Simulation summary

breakup of the free SnF3(OH)⁻ ion into separated SnF3 and OH⁻ fragments; ωB97M-V//ωB97X-D3(BJ) (remark: not checked against measurements); dissociation energy at 0 K: 4.00 eV
gas-phase ion-pair formation e⁻ + SiCpF2 → SiCpF⁺ + F⁻ + e⁻; B2GP-PLYP-D3(BJ)//ωB97X-D3(BJ) (remark: not checked against measurements); thermochemical threshold energy at 0 K: 9.27 eV
the gas-phase ligand exchange RhF6 + Si2H6 → RhHF5 + SiH3SiH2F; ωB97X-D3(BJ) (remark: a species has a lower, rearranged form); reaction entropy at 298 K and 1 bar: 58.0 J/(mol K); zero-point contribution to the reaction enthalpy: -0.6 kJ/mol
SiMe3(OEt) adsorbed on diamond(100)-(2×1), with one H on each dimer atom, not dissociated, surface concentration 0.99E14 cm-2; rev-vdW-DF2//r²SCAN+rVV10 (remark: not checked against measurements); adsorption energy (negative if bound): -0.43 eV
amorphous SiO2 surface at a coverage of 4.1 OH per nm², N atom (in C4H12NSi; bonded to H, C and Si; accepting an H bond from O) of the adsorbed product of the step O-H* + SiH2(NHtBu)2 → O-SiH2(NHtBu)* + tBuNH2, coverage = 0.69/nm2; r²SCAN on r²SCAN+rVV10 geometries (remark: one small patch, and a learned potential made the glass; the surface is metastable, as it has a lower form; the product may have lower forms); Bader charge of N (ground state): -1.56 e; Bader charge of N (with the core hole, counting its charge): -1.37 e; adsorbate's gain of Bader electrons with the core hole (which overstates the charge transfer): 0.13
the midpoint of the slip by 1/6[11-2] on (111) in a random fcc Cu0.917Al0.083 alloy, without segregation; RPBE on r²SCAN geometries (remark: not checked against measurements); generalized stacking fault energy: 135 mJ/m²
gas-phase reaction TeH(OtBu) → TeH + OtBu; a collision-limit estimate on CCSD(T)//PBE0-D3(BJ) (remark: not checked against measurements; spin-orbit coupling is treated only roughly); log10 of an upper bound on the high-pressure rate constant in s⁻¹ (200 °C): -5.8; log10 of an upper bound on the high-pressure rate constant in s⁻¹ (300 °C): -1.7; log10 of an upper bound on the high-pressure rate constant in s⁻¹ (400 °C): 1.1
wurtzite AlN(0001) thin-film capacitor with its top and bottom Ir(001) electrodes shorted together, ferroelectric: 8 cation layers, single domain, electrodes: FCC Ir strained to the ferroelectric, interfaces: abrupt; TASK on r²SCAN+rVV10 geometries (remark: the same calculation in HSE06 missed its lab check); electron barrier (interface that the polarization points away from): 3.98 eV; electron barrier (interface that the polarization points toward): 4.56 eV; hole barrier (interface that the polarization points away from): 2.05 eV; hole barrier (interface that the polarization points toward): 1.46 eV
elementary step cyclo[C(CH2CH3)(SiI2)CHCHCHCH]* ⟶ cyclo[C(CH2CH3)(SiI)CHCHCHCH]* + I* on the Ru/Si-terminated (110) facet of RuSi in the CsCl structure; harmonic transition-state theory on r²SCAN+rVV10//rev-vdW-DF2 (remark: the same calculation in rev-vdW-DF2 missed its lab check on barriers); log10 of the forward rate constant in s⁻¹ (200 °C): 8.2; log10 of the forward rate constant in s⁻¹ (300 °C): 8.7; log10 of the forward rate constant in s⁻¹ (400 °C): 9.0; log10 of the backward rate constant in s⁻¹ (300 °C, per site at unit coverages): 7.2
Mo(110), with half a layer of O in threefold hollows (2×1), Si atom (in ClH2Si; bonded to 2 H and Cl, and to O of the surface) of reacted SiH2Cl2 (split into ClH2Si (on O) and Cl (on Mo)), coverage 0.89 per nm²; r²SCAN ΔSCF on r²SCAN+rVV10 geometries (remark: not checked against measurements; other products may be lower); core-level Si 2p3/2 binding-energy shift (relative to Si bonded to 2 H and 2 Cl in gaseous SiH2Cl2, after adding the adsorbate-free surface's work function): -1.55 eV; initial-state part of the Si 2p3/2 shift (relative to Si bonded to 2 H and 2 Cl in gaseous SiH2Cl2, after adding the adsorbate-free surface's work function): 0.44 eV; final-state (screening) part of the Si 2p3/2 shift (relative to Si bonded to 2 H and 2 Cl in gaseous SiH2Cl2, after adding the adsorbate-free surface's work function): -1.99 eV
one Ag atom on free-standing graphene with a four-atom vacancy (one C plus its three nearest neighbours removed) whose 6 rim atoms each carry one H, as adsorbed; r²SCAN+rVV10; Bader charge of Ag: 0.42 e; Hirshfeld moment of Ag: 0.03 μB; net spin moment: 1 μB; shortest Ag-C distance: 2.30 Å
rhombohedral Cu9S5, at the r2SCAN equilibrium geometry; PBEsol; mean Fermi velocity: 3.02 ×10⁵ m/s
a-InGaZnO4 model prepared by cooling at 270 K/ps, O atom (bonded to 1 In, 1 Ga and 1 Zn; 3.59 Å from the defect) at interstitial H (charge +1; as a hydroxyl; nearest metals Ga at 2.3 Å, Zn at 2.5 Å, Zn at 2.7 Å, In at 2.8 Å and In at 3.5 Å); r2SCAN (remark: not checked against measurements; a learned potential made the glass; includes a lasting rearrangement of the glass; without the cell's charged background, about 0.2 eV higher per unit of positive charge; with the core hole its sign may differ); initial-state O 1s binding-energy shift (relative to its element's mean in the defect-free film): -0.36 eV; initial-state O 1s binding-energy shift (relative to the same atom without the defect): 0.01 eV
the gas-phase dissociative electron attachment e⁻ + PCl2(NHtBu) → PCl(NHtBu)⁻ + Cl; ωB97M-V//ωB97X-D3(BJ) (remark: not checked against measurements); thermochemical threshold energy at 0 K: 2.25 eV
TaN (Fm-3m), under uniaxial tension along [110], all other stress components relaxed; r2SCAN (remark: in r2SCAN the structure is unstable, or nearly so, even before it's strained); volume change (at 7.5% tensile strain): 1.1 %
NH2/NH-terminated amorphous Si3N4 (4.3 NH2/nm², 4.3 NH/nm²), bis(ethylcyclopentadienyl)ruthenium adsorbed on a full inhibitor layer of butyltrihydroxysilane (bound by Si(nBu)(OH)3 + NH2* → SiC4H11O3* + NH3; 3.4 per nm²), less one molecule per cell,, lateral cell area 1.16 nm², under 10 Pa of gas; transition-state theory on optB88-vdW//r²SCAN+rVV10 (remark: not checked against measurements; one patch of a glass that a learned potential made; the reference layer relaxed to a lower form; the slab has a lower form; with estimated vibrations); log10 of the equilibrium fractional coverage by the intact molecule, ignoring reactions (250 °C): -0.1
ScAl7N8 (Cm), substitutional tin on the aluminum site, ordered-alloy cell, site 2a, N coordination number 4, mean interatomic distance to these N atoms 1.91 Å; DD-RSH-CAM; distance from the Sn atom to its nearest neighbour, N (charge -3): 2.27 Å; displacement of the Sn atom from the lattice site (charge -3): 0.40 Å
the reaction SiF4* → SiF3* + F* on Ni/Si-terminated NiSi(111); r²SCAN+rVV10//rev-vdW-DF2 (remark: the same calculation in rev-vdW-DF2 missed its lab check); activation barrier from the adsorbed reactant: 0.81 eV; energy of the transition state relative to the gas-phase reactant: 0.54 eV
Al5Mo (R-3c); r2SCAN (remark: not checked against measurements); Fermi surface area summed over both spins: 14.3 Å⁻²; mean Fermi velocity: 6.88 ×10⁵ m/s; density of states at the Fermi level: 0.240 states/(eV atom)
reaction H2* → 2 H* on Al/Ni-terminated NiAl(110) precovered with 7.5 Cl per nm², supercell area of 0.94 nm²; RPBE//rev-vdW-DF2; activation barrier from the adsorbed reactant: 0.10 eV; reverse activation barrier from the separately adsorbed products: 0.56 eV; energy of the transition state relative to the gas-phase reactant: 0.15 eV
V_O with added H near the a-HfO2/a-InGaZn4O7 interface, a-InGaZn4O7 side of interface 1, d = 6.7 Å; r2SCAN (remark: one site in one model; not checked against measurements); binding energy (positive if bound) relative to a free H atom (charge +1 before and after): 3.65 eV
amorphous In-Ga-Zn-O (In:Ga:Zn = 1:1:2), O atom (bonded to 1 In, 1 Ga and 2 Zn; 3.93 Å from the defect) at interstitial H (charge +1; as a hydroxyl; nearest metals Zn at 2.5 Å, Zn at 2.6 Å, Zn at 2.6 Å, Zn at 2.9 Å and Zn at 3.0 Å); HSE06 on r²SCAN geometries (remark: such values missed their lab check; a learned potential made the glass; includes a lasting rearrangement of the glass); quadrupole coupling C_Q of ¹⁷O: -2.67 MHz
Ir (Fm-3m), nitrogen interstitial at an intrinsic-type stacking fault with (111) fault plane; r2SCAN (remark: not checked against measurements); segregation energy (on the lowest site in the fault, negative if bound): -0.077 eV
aqueous half-reaction [MoOCl(OH)3(H2O)]⁻ + H⁺ + e⁻ ⇌ [MoCl(OH)4(H2O)]⁻; ωB97M-V/C-PCM//B3LYP-D4 with no outer waters (remark: the same calculation in ωB97M-V/SMD missed its lab check); standard reduction potential vs SHE: -0.30 V
non-polar orthorhombic (Pbcn) HfO2 with Gd on 6.25% of the cation sites, Sc on 6.25% of the cation sites and compensating vacancies on 3.12% of the O sites, stress-free, one quasi-random Hf28Gd2Sc2O62 cell; r²SCAN+rVV10; volume per cation site: 36.40 Å³
gas-phase reaction NbOBr3 → NbOBr2 + Br; a collision-limit estimate on CCSD(T)//PBE0-D3(BJ) (remark: not checked against measurements); log10 of an upper bound on the high-pressure rate constant in s⁻¹ (200 °C): -22.8; log10 of an upper bound on the high-pressure rate constant in s⁻¹ (300 °C): -15.8; log10 of an upper bound on the high-pressure rate constant in s⁻¹ (400 °C): -10.9
N dopant at the O site of amorphous In-Zn-O with cation ratio In:Zn = 1:5, charge -1, as a nitride ion, with N bonded to Zn at 1.96 Å, Zn at 1.99 Å, In at 2.11 Å, In at 2.14 Å; r2SCAN (remark: a learned potential made the glass); highest harmonic wavenumber of the defect's atoms, with the host held: 650 cm-1; Bader charge of that N: -1.52 e
Li and Nb co-doped wurtzite GaN (4.17% and 4.17% of cation sites, respectively), fully relaxed, single Ga44Li2Nb2N48 SQS; r²SCAN+rVV10; mean Born effective charge of Ga (perpendicular to c): 2.67 e; mean Born effective charge of Ga (along c): 2.81 e; mean Born effective charge of Li (perpendicular to c): 0.95 e; mean Born effective charge of Li (along c): 1.03 e; mean Born effective charge of Nb (perpendicular to c): 3.82 e; mean Born effective charge of Nb (along c): 4.48 e
alpha-Al2O3 (R-3c), Ga on Al's site, neutral, averaged over directions; HSE06 (partly with r²SCAN force constants) + T-matrix and Boltzmann transport (remark: the same calculation in r2SCAN missed its lab check); lattice thermal conductivity at 300 K (1e17 defects/cm³): 37.3 W/(m K); lattice thermal conductivity at 300 K (1e18 defects/cm³): 37.3 W/(m K); lattice thermal conductivity at 300 K (1e19 defects/cm³): 36.6 W/(m K); lattice thermal conductivity at 300 K (1e20 defects/cm³): 32.1 W/(m K); lattice thermal conductivity at 300 K (1e21 defects/cm³): 20.7 W/(m K)
amorphous In-Ga-Zn oxide (In:Ga:Zn = 2:2:1), O atom (bonded to 2 In and 1 Ga; 3.63 Å from the defect) at interstitial H (charge -1; as a hydroxyl; nearest metals In at 2.6 Å, Ga at 2.7 Å, In at 2.8 Å, In at 2.9 Å and In at 2.9 Å); HSE06 on r²SCAN geometries (remark: such values missed their lab check; a learned potential made the glass; the structure isn't a minimum in HSE06; metals trap two of the electrons, and in HSE06 such forms are almost never as stable as charge +1; includes a lasting rearrangement of the glass); quadrupole coupling C_Q of ¹⁷O: 5.70 MHz
Sc(acac)2 adsorbed on Al/Sc-terminated Al3Sc(111), acac: acetylacetonate; optB88-vdW//rev-vdW-DF2 (remark: the same calculation in rev-vdW-DF2 missed its lab check); formation energy (against Sc(s), CH4(g), H2O(g) and H2(g)): 3.72 eV
ZnO, substitutional silver on the zinc site, μ_tot(q = 0) = 1 μB, μ_tot(q = -1) = 0 μB; DD-r²SCAN (remark: from an extrapolated curve; such barriers missed their lab check, and real ones can be far lower); classical capture barrier from the configuration-coordinate curves (hole capture at charge -1): 0.24 eV